Simulation summary

revPBE predicts that Y2AlSnSi2 in C2/m has a ΔEf of -0.5 eV atom⁻¹.

PET-OMat-S (machine-learned potential) predicts that ordered TiSi₀.₅Ge₀.₅ in P6̄m2 has an elastic stiffness c44 of 99.92 GPa.

PET-OMat-S (machine-learned potential) predicts that a neutral cadmium monovacancy (V_{Cd}) in ordered Mg₀.₅Cd₀.₅Te in P3m1 (36-atom cell, from the pure elements) has an E_f of 2.3 eV.

DFT-HSE06 predicts that ordered In₀.₄Al₀.₆P in Imm2 has a computed minimum direct band gap of 1.931 eV.